Simulation summary

[PBEsol] tetragonal LaNiSnN (P4/nmm): mean atomic volume = 17.7 Å3/atom
[PET-OMat-S (machine-learned potential)] orthorhombic TaVNi6 (Pmm2), periodic 1/1 multilayer: mean atomic volume = 11.7 Å3/atom
[PET-OMat-S (machine-learned potential)] TaAlSi (P21/m), 4 + 4 superlattice: mean atomic volume = 15.7 Å3/atom
[r2SCAN] Mg2Y3Al (P-3m1): mean atomic volume = 26.0 Å3/atom